formula	case	method	remark	result
RP-phase Sr5Ti4O13	(001) film at -2% biaxial strain, space group Ccce	HSE06 on r2SCAN+rVV10 geometries	not checked against measurements	calculated electronic band gap 3.57 eV
CH2C(O)O/Ru(10-15) adsorption system	-	rev-vdW-DF2	this method missed its lab check	formation energy relative to CH4(g), H2O(g) and H2(g) 1.13 eV
single Pt atom on freestanding pristine monolayer 1H-TaS2	at its most stable site	rev-vdW-DF2	-	vertical distance from the sheet midplane 1.56 Å; Bader partial charge of platinum -0.28 e; Hirshfeld magnetic moment of Pt 0.00 Bohr magnetons; total spin moment M_tot 0 Bohr magnetons; shortest Pt-S distance 2.27 Å; shortest Pt-Ta distance 2.47 Å
dissociative electron capture by gaseous NHCl to give NH⁻ and atomic chlorine	-	PBE0-D3(BJ)//ωB97X-D3(BJ)	not checked against measurements	thermochemical threshold E_th(0 K) 2.52 eV